Calculations on the reaction Si-O + HBr → Si-Br + H-O of one molecule with one Si-O bond in porous organosilicate glass (SiCOH) with two methyl groups to three Si (modelled as Si27C18O45H54) (at one 1.63 Å bond picked for a low product, with the attacked Si bonded to 3 O and 1 C, and the leaving O to 2 Si at an angle of 151° to the bond) with r2SCAN on r2SCAN+rVV10 geometries (remark: barely checked against measurements; the glass is a bond-switching model; probably about 0.2 eV too low, to judge by coupled cluster on molecules) yield a transition-state energy (relative to the free gas and the empty glass) of 1.09 eV and an activation barrier (from the molecule's lowest state beside the bond) of 1.25 eV.
Calculations on the reaction P=O + HF → P(F)-OH of one molecule with one P=O bond in borophosphosilicate glass with three B and two P to 14 Si (modelled as Si28B6P4O75) (at one 1.45 Å bond picked as typical, with the attacked P bonded to O at 1.45, O at 1.57, O at 1.57 and O at 1.58 Å, and the double bond's O to P at 1.45 Å, the 2nd of 2 such) with PBE0-D3(BJ) on r2SCAN+rVV10 geometries (remark: barely checked against measurements; the glass is a bond-switching model; probably about 0.2 eV too low, to judge by coupled cluster on molecules) yield a transition-state energy (relative to the free gas and the empty glass) of 0.47 eV and an activation barrier (from the molecule's lowest state beside the bond) of 1.25 eV.
Calculations on the reaction N-H* + HfCl4 → N-HfCl3* + HCl at a full inhibitor layer of benzoic acid (bound by PhCOOH + NH2* → C7H5O2* + NH3; 4.3 per nm²), less one molecule per cell, on amorphous Si₃N₄ with surface densities of 4.3 NH₂ and 4.3 NH per nm² (cell footprint 1.16 nm²) with r2SCAN+rVV10 (remark: not checked against measurements; its edge-sharing tetrahedra may be unusually reactive; one patch of a glass that a learned potential made; the slab has a lower form) yield a transition-state energy (relative to the separated reactants) of 1.06 eV, an activation barrier (from the adsorbed state) of 1.66 eV, a shift of the transition-state energy by the inhibitor (inhibited less uninhibited surface, each at its best site) of 2.34 eV, a reaction energy (from the separated reactants to the adsorbed products) of 0.91 eV and a reaction energy (from the separated reactants to the separated products) of 0.51 eV.
With HSE06-D3(BJ)//r2SCAN+rVV10, we obtain for the reaction MoOF4 → MoOF3* + F* (with one of the surface's OH pulled off it and onto the Mo) on amorphous Al2O3 with 7.2 OH per nm² (1.11 nm² cell) (remark: r2SCAN+rVV10 missed its lab check on barriers; one patch of a glass that a learned potential made; the slab has a lower form) a transition-state energy (relative to the separated reactants) of -0.62 eV.
With optB88-vdW//r2SCAN+rVV10, we obtain for the reaction O-H* + Al(iBu)3 → O-Al(iBu)2* + isobutane (Al(iBu)3 = triisobutylaluminium) on amorphous SiO2 with 4.1 OH per nm² (1.45 nm² cell) (remark: r2SCAN+rVV10 missed its lab check on barriers; one patch of a glass that a learned potential made; the reference surface relaxed to a lower form; the slab has a lower form) a transition-state energy (relative to the separated reactants) of -1.23 eV.
Calculations on the reaction Si-H* + MoO2Cl2 → Si-Cl* + MoHO2Cl at a full inhibitor layer of butylphosphonic acid (bound by BuPO3H2 + H* → PC4H10O3* + H2; 5.1 per nm²), less one molecule per cell, on 2×1-reconstructed Si(100) with both atoms of each dimer terminated by one H apiece (cell footprint 1.18 nm²) with optB88-vdW//r2SCAN+rVV10 (remark: not checked against measurements; from a constrained structure, not a true saddle) yield a transition-state energy (relative to the separated reactants) of 0.66 eV, an activation barrier (from the adsorbed state) of 1.64 eV and a shift of the transition-state energy by the inhibitor (inhibited less uninhibited surface, each at its best site) of 0.20 eV.
Calculations on the reaction Si-O + H2O → Si-OH + H-O of one molecule with one Si-O bond in amorphous MgSiO3 (at one 1.61 Å bond picked as typical, with the attacked Si bonded to 4 O, and the leaving O to 1 Si and 3 Mg at angles of 82°, 99° and 113° to the bond) with r2SCAN+rVV10 (remark: barely checked against measurements; a learned potential made the glass; other bonds change too; probably about 0.2 eV too low, to judge by coupled cluster on molecules; the search is unsure in glasses with a metal; the attacked bond doesn't fully break) yield a transition-state energy (relative to the free gas and the empty glass) of 1.41 eV.
With r2SCAN+rVV10, we obtain for the reaction HfCpCl3 → Hf(C5H5)Cl2* + Cl* (HfCpCl3 = trichloro(cyclopentadienyl)hafnium) at a full inhibitor layer of aniline (bound by aniline → C6H6N* + ½ H2; 1.9 per nm²) on bare Ru(0001) surface (cell footprint 1.57 nm²) (remark: not checked against measurements; an unconfirmed saddle; the inhibitors move aside, over an unknown barrier) a transition-state energy (relative to the separated reactants) of -0.68 eV, an activation barrier (from the adsorbed state) of 1.88 eV and a shift of the transition-state energy by the inhibitor (inhibited less uninhibited surface, each at its best site) of 2.20 eV.
Calculations on the reaction AsH3(g) → AsH2* + H* (dissociative adsorption) at the two atoms of one dimer (bare Si and bare Si) on clean Si(001)-2×1 having a lone phosphorus atom in the subsurface position just under the site (cell cross-section 2.36 nm² parallel to the surface) with HSE06-D3(BJ)//r2SCAN+rVV10 (remark: r2SCAN+rVV10 missed its lab check on barriers; a lower path may exist; its electronic state is in doubt) yield a transition-state energy (relative to the separated reactants) of -0.62 eV and a reverse barrier of 2.11 eV.
Calculations on the reaction O-H* + MoO2Cl2 → O-MoO2Cl* + HCl at a full inhibitor layer of trimethoxy(propyl)silane (bound by Si(nPr)(OMe)3 + H* → SiC5H13O2* + CH4O; 2.5 per nm²), less one molecule per cell, on a-HfO₂ with an OH site density of 6.7 sites/nm² (cell footprint 1.19 nm²) with rev-vdW-DF2//r2SCAN+rVV10 (remark: not checked against measurements; an unconfirmed saddle; one patch of a glass that a learned potential made) yield a transition-state energy (relative to the separated reactants) of -0.55 eV, an activation barrier (from the adsorbed state) of 0.72 eV and a shift of the transition-state energy by the inhibitor (inhibited less uninhibited surface, each at its best site) of 0.25 eV.
Calculations on the reaction Hf(OiPr)4 → Hf(OiPr)3* + OiPr* (Hf(OiPr)4 = tetraisopropoxohafnium) at a full inhibitor layer of aniline (bound by aniline → C6H6N* + ½ H2; 5.4 per nm²), less one molecule per cell, on bare Cu(111) surface (cell footprint 1.48 nm²) with optB88-vdW//r2SCAN+rVV10 (remark: not checked against measurements; from a constrained structure, not a true saddle) yield a transition-state energy (relative to the separated reactants) of 2.22 eV, an activation barrier (from the adsorbed state) of 3.42 eV and a shift of the transition-state energy by the inhibitor (inhibited less uninhibited surface, each at its best site) of 3.33 eV.
Calculations on the reaction MoO2Cl2 → MoOCl2* + O* at a full inhibitor layer of CF3COOH (bound by CF3COOH → C2OF3* + O* + ½ H2; 3.9 per nm²) on bare Mo(110) surface (cell footprint 1.54 nm²) with optB88-vdW//r2SCAN+rVV10 (remark: not checked against measurements; its electronic state is in doubt) yield a transition-state energy (relative to the separated reactants) of -1.30 eV, an activation barrier (from the adsorbed state) of 0.31 eV and a shift of the transition-state energy by the inhibitor (inhibited less uninhibited surface, each at its best site) of 3.33 eV.